With r²SCAN+rVV10, we obtain for a t-ZrO2 (112) slab in vacuum (P42/nmc, 8 cation layers) (Miller indices based on a 3.6 × 3.6 × 5.2 Å unit cell, each surface carrying 3 extra O in peroxide form per 37 Å² cell) (remark: not checked against measurements) a mean bond length of peroxide O bound to 3 cations (at the surface) of 2.18 Å and a mean Bader charge of peroxide O bound to 3 cations (at the surface) of -0.78 e.